Simulation summary

We ran rev-vdW-DF2 on the band of the O-H stretch of OH bonded to Ga (one mode per cell) at the reacting site after the step O-SiH2(NHtBu)* + H2O → O-SiH2(OH)* + tBuNH2 (earlier: SiH2(NHtBu)2 binds at O-H and loses NHtBu as tBuNH2) on amorphous InGaZnO4 with 6.9 OH/nm² (cell covering 1.2 square nanometres) (remark: such values missed their lab check in r2SCAN+rVV10; one small patch, and a learned potential made the glass; the product may have lower forms) and found that its harmonic wavenumber is 3659 cm-1.

When initially bare rutile SnO2(110), after replacing 2.3 O per nm² by S (simulation cell with a 1.29 nm² cross-section parallel to the surface) is calculated with r2SCAN+rVV10 (remark: sensitive to the slab's thickness), the mean Bader charge before the modification (surface Sn bonded to 1 S of the added atoms) is 2.57 e, the mean Bader charge after the modification (surface Sn bonded to 1 S of the added atoms) is 2.40 e, the mean length of the intact back bonds to O before the modification (surface Sn bonded to 1 S of the added atoms) is 2.104 Å and the mean length of the intact back bonds to O after the modification (surface Sn bonded to 1 S of the added atoms) is 2.097 Å.

We ran r2SCAN+rVV10 on an O atom (in C9H21O3Ti; bonded to C and Ti, and to Hf of the surface) of the adsorbed product of the step O-H* + Ti(OiPr)4 → O-Ti(OiPr)3* + iPrOH on amorphous HfO2 with 6.7 OH per nm² (coverage 0.84 per nm²) (remark: one small patch, and a learned potential made the glass; the product may have lower forms) and found that its bond length O-C is 1.44 Å, its bond length O-Ti is 2.06 Å, its bond length O-Hf (to the surface) is 2.16 Å and its height above the adsorbate-free surface's top heavy atom is -0.9 Å.

When a surface O atom (bonded to 3 La, and to Al of the adsorbate; 0.3 Å below the adsorbate-free surface's top heavy atom; one of 2 alike) beside the adsorbed product of the step O-H* + O-AlEt2* → (O)2AlEt* + C2H6 (earlier: AlEt3 monomer binds at O-H and loses Et as C2H6) on hydroxylated hexagonal La2O3(0001), with 10.0 OH per nm² (coverage 0.83 per nm²) is calculated with r2SCAN ΔSCF on r2SCAN+rVV10 geometries (remark: its lab check passed, but had no case like this; one of several forms of this termination; the surface is metastable, as it has a lower form; the substrate's O line converged slowly; the product may have lower forms; a little less sure, as it converged slowly), the core-level O 1s binding-energy shift (relative to the substrate's own line) is 0.46 eV and the final-state (screening) part of the O 1s shift (relative to the substrate's own line) is 0.56 eV.

We ran r2SCAN meta-GGA on an O atom (bonded to 1 In and 2 Ga; 3.31 Å from the defect) at interstitial H (charge -1; as a hydroxyl; nearest metals Zn at 2.3 Å, Zn at 2.4 Å, Ga at 2.7 Å, Zn at 2.9 Å and Ga at 3.0 Å) in amorphous indium gallium zinc oxide with an atomic ratio of In:Ga:Zn = 2:1:3 (remark: not checked against measurements; a learned potential made the glass; it may ionize in a larger cell; metals trap two of the electrons, and in HSE06 such forms are almost never as stable as charge +1; without the cell's charged background, about 0.2 eV higher per unit of positive charge; with the core hole its sign may differ) and found that its initial-state O 1s binding-energy shift (relative to its element's mean in the defect-free film) is 0.25 eV and its initial-state O 1s binding-energy shift (relative to the same atom without the defect) is -0.03 eV.

We ran r2SCAN-D4/SMD//B3LYP-D4 on the aqueous cleavage of the Si-N bond of Si(NH2)(OH)2-NHSiH3 (a cluster model of silicon nitride) by HF2⁻ with NH4⁺ (3 further explicit waters, etchant at 1 mol/L, its parts already together, associative path) (remark: this method missed its lab check; probably overstates the barrier, as another protonated group would leave first; ωB97M-V's Si-N barriers are far below those from measured etch rates) and found that its Gibbs energy barrier at 25 °C (largest rise from the reactants or any minimum reached first) is 38.5 kJ/mol and its log10 of the Eyring rate per bond in s⁻¹ (25 °C, 1 mol/L of preassociated etchant) is 6.1.

When the reaction Ru(EtCp)(dmpd)* → Ru(cyclo[C(CH2CH3)CCHCHCH])(dmpd)* + H* on Ru(10-15) precovered with 5.9 CO per nm² (1.69 nm² cell, dmpd: 2,4-dimethylpentadienyl) is calculated with harmonic transition-state theory on RPBE//rev-vdW-DF2 (remark: the barrier may be too high, as the path starts above the reactants' lowest state; any barrier to entering the layer is left out; may be too fast, as any rise to the separated fragments isn't counted), the log10 of the reaction probability per collision from the gas (300 °C, if the layer doesn't block it) is -25.9.

When polar orthorhombic (Pca21) Hf0.5Zr0.5O2 with Sr on 6.25% of the cation sites and compensating vacancies on 3.12% of the O sites (clamped to the polar phase's (001) plane at +2% biaxial strain, in its own lowest orientation, one quasi-random Hf15Zr15Sr2O62 cell) is calculated with HSE06 on r2SCAN+rVV10 geometries (remark: not checked against measurements), the energy relative to the polar Pca21 film is -15.4 meV per formula unit.

When substitutional Fe on the Y site in cubic Y2O3 (Ia-3, cubic) (yttrium site having 6 oxygen neighbours, mean distance 2.28 Å, excess of spin-up over spin-down worth 3 μB at charge +2 and 4 μB at charge +1) is calculated with r2SCAN meta-GGA (remark: a lower electronic state was found; the carrier changes its orbital on the way; from an extrapolated curve; such barriers missed their lab check, and real ones can be far lower), the Marcus capture barrier (electron capture at charge +2) is 1.98 eV.

When a Ge vacancy near the interface of GeO2 on Ge(001) (8.4 Å into the Ge from interface 2, at a site bonded to 4 Ge) is calculated with TASK (remark: one site in one model; shallow levels aren't counted), the stable charge with the Fermi level at the VBM of Ge is -1 e and the stable charge with the Fermi level at the CBM of Ge is -3 e.

We ran RPBE on r2SCAN geometries on vacancy-assisted Ge migration in cubic ZrC (zirconium carbide) (Fm-3m, cubic) (Zr-site substitutional–vacancy pair, vacancy also on the Zr site) (remark: the same calculation in r2SCAN missed its lab check; a lower path may be missing) and found that its activation energy of diffusion at a fixed vacancy concentration is 1.79 eV.

When a top Zn atom (originally bonded to 4 Cl) carrying 1 OH (the surface has 1 Cl fewer) on (100) facet of δ-ZnCl2 (simulation cell with a 1.82 nm² cross-section parallel to the surface) is calculated with r2SCAN+rVV10, the Bader charge of the Zn atom is 1.25 e, the total Bader charge of the ligands is -0.65 e, the outward displacement of the Zn atom is -0.21 Å, the length of the Zn atom's shortest bond to the surface is 2.27 Å and the number of the Zn atom's remaining bonds to the surface is 3.

When the recoil ejection of Al from the surface of α-Al2O3(0001) after fluorination, with 15.3 bridging F per nm² (kick along the outward normal to the Al atom, which has 6 Al-O bonds to the surface and lies 2.89 Å below the highest atom, 1.37 nm² cell at 0 K, one trajectory after a recoil of 16.96 eV, the departing fragment being the kicked atoms with any ligands that hung on them, less any that have broken away) is calculated with r2SCAN molecular dynamics, the kinetic energy of the departing fragment along the normal (at 50.58 fs) is 1.00 eV, the kinetic energy of the departing fragment along the normal (at 80.56 fs) is 0.28 eV, the kinetic energy of the departing fragment along the normal (at 107.56 fs) is 0.81 eV, the kinetic energy of the departing fragment along the normal (at 128.56 fs) is 1.12 eV and the kinetic energy of the departing fragment along the normal (at 143.55 fs) is 1.05 eV.

We ran HSE06 hybrid DFT on indium on the phosphorus site near the Al2O3/indium-terminated InP(001) interface (7.8 Å into the InP from interface 2, the lower cation-terminated (001) face of InP against Al2O3, at a site bonded to 4 In) (remark: one site in one model; includes a wider rearrangement of the stack; this method missed its lab check) and found that its effective correlation energy U (charge +2) is 0.28 eV.

We ran rev-vdW-DF2 on atomic I adsorbed on Ir(111) precovered with 1.9 (MeCp) per nm² (1.61 nm² cell) (remark: this method missed its lab check on clean surfaces; the clean surface's cell may differ in width) and found that its change in adsorption energy from the clean surface (positive if weaker) is 0.21 eV.

When randomly placed V atoms on Ni sites in orthorhombic NiSi (nickel silicide) (Pnma, orthorhombic) (defect site fraction 12.0/100 overall, 24% on Ni sites, spin-polarized with FM initial guess) is calculated with LDA on PBEsol geometries (remark: a cell changed shape, which a film might not allow), the density of states at the Fermi level is 0.50 states/(eV atom).

When the reaction O-TiBr3* + H2O → O-TiBr2(OH)* + HBr (co-reactant's ligand exchange; following O-H* + TiBr4 → O-TiBr3* + HBr; the grafted Ti is bonded to one O of the surface) on α-cristobalite SiO2(101) with 4.9 single silanols per nm² (1.63 nm² cell) is calculated with HSE06-D3(BJ)//r2SCAN+rVV10, the computed gap of the thin slab with its surface states (before the step) is 4.44 eV, the highest occupied level of the slab (before the step, relative to vacuum) is -8.37 eV, the lowest unoccupied level of the slab (before the step, relative to vacuum) is -3.92 eV, the computed gap of the thin slab with its surface states (at the transition state) is 3.35 eV, the computed gap of the thin slab with its surface states (after the step, with any gaseous product gone) is 4.90 eV and the highest occupied level of the slab (after the step, with any gaseous product gone, relative to vacuum) is -8.45 eV.

When the reaction SiH2Cl2(g) + NH2* → NH(SiH2Cl)* + HCl(g) (exchange with a surface group; the two bonds swap partners) at a surface Al atom on (10-10) surface of AlN, otherwise clean (hydrogen attached to an adjacent nitrogen atom, in-plane cell area 1.23 nm²) is calculated with HSE06-D3(BJ)//r2SCAN+rVV10 (remark: not checked against measurements; no saddle was found; the reference surface relaxed to a lower form; the surface rearranged as it relaxed), the activation barrier (from the adsorbed state) is 3.31 eV.

We ran r2SCAN meta-GGA on substitutional Au on the Ga site in monoclinic Ga2O3 (uncharged, at the octahedral gallium position) and found that its distance from Au to O (the 4th nearest O) is 2.06 Å, its stretching force constant between Au and O (the 4th nearest O) is 10.6 eV/Å², its distance from Au to O (the 5th nearest O) is 2.46 Å, its stretching force constant between Au and O (the 5th nearest O) is 2.7 eV/Å², its distance from Au to O (the 6th nearest O) is 2.49 Å and its stretching force constant between Au and O (the 6th nearest O) is 2.9 eV/Å².

When the recoil ejection of MoCl2 from the surface of Cl-substituted monolayer MoS2 (2.9 Cl per nm² on S sites) (outward-normal kick to the whole MoCl2 group incl. shared ligands, 4 Mo-S and 4 Cl-Mo bonds to the surface, Mo 1.90 Å below the highest atom, 1.40 nm² cell, 0 K, one trajectory, 13.12 eV recoil) is calculated with r2SCAN molecular dynamics, the kinetic energy of the MoCl2 along the normal (at 14.8 fs) is 10.30 eV, the kinetic energy of the MoCl2 along the normal (at 30.71 fs) is 6.84 eV, the kinetic energy of the MoCl2 along the normal (at 49.44 fs) is 5.07 eV, the kinetic energy of the MoCl2 along the normal (at 72.46 fs) is 4.14 eV, the kinetic energy of the MoCl2 along the normal (at 97.45 fs) is 3.09 eV and the kinetic energy of the MoCl2 along the normal (at 125.57 fs) is 2.17 eV.

We ran rev-vdW-DF2 on C2H4 adsorbed on RuAl(110) exposing both Al and Ru atoms (remark: this method missed its lab check on binding energies) and found that its harmonic free energy of adsorption at 10 Pa (200 °C) is -0.18 eV, its harmonic free energy of adsorption at 10 Pa (300 °C) is 0.07 eV and its harmonic free energy of adsorption at 10 Pa (400 °C) is 0.31 eV.

We ran r2SCAN+rVV10 on a single Cu adatom on Al(111) under 3% of biaxial compression and found that its distance to the nearest Al atom (at the easiest hop's saddle) is 2.33 Å, its height above the clean surface's outermost atom (at the easiest hop's saddle) is 1.67 Å, its Bader charge (at the easiest hop's saddle) is -1.15 e and its magnitude of its Hirshfeld spin moment (at the easiest hop's saddle) is 0.00 μB.

When CH3N(CH2)CH2CH(CH3)O adsorbed on Al/Cu-terminated θ-CuAl2(101) is calculated with RPBE//rev-vdW-DF2 (remark: the same calculation in rev-vdW-DF2 missed its lab check; the surface itself rearranges), the formation energy (against CH4(g), NH3(g), H2O(g) and H2(g)) is 5.60 eV.

When polar o-HfO2 co-doped on the cation sublattice with Sr (3.12%) and W (3.12%) (fully relaxed, single Hf30SrWO64 SQS) is calculated with r2SCAN+rVV10, the effective coordination number of Sr is 6.8, the mean bond length of Sr is 2.375 Å, the effective coordination number of Hf is 6.7, the mean bond length of Hf is 2.130 Å, the effective coordination number of W is 6.3 and the mean bond length of W is 1.973 Å.